Calculated properties

Calculations on an unsupported (100) film of bct (P42/mnm) ZnO, 6 cation layers thick (indexed on a 5.5 × 5.5 × 3.3 Å cell, 2×1 cell, with 2 H2O taken up on each face per 36 Å² cell) with r2SCAN+rVV10 (remark: not checked against measurements) yield an E_rel (refs. bulk P63mc WZ and free H2O, 0 K) of 63.4 meV per cation and a parent bulk energy referenced to wurtzite (P63mc) of 76.7 meV per cation.
With r2SCAN on r2SCAN+rVV10 geometries, we obtain for a (11-20) slab in vacuum with 10 cation layers cleaved from bulk wurtzite AlN (space group P6_3mc) (with 4 H2O taken up on each face per 27 Å² cell) (remark: not checked against measurements) an E_rel (refs. bulk P63mc WZ and free H2O, 0 K) of -449.2 meV per cation.